DFT results

formula; space group; theory; heat of formation [eV/atom]
LaPdGe2Si; I4mm; r²SCAN; -0.7
Sr2Pd; Pnma; r²SCAN; -0.4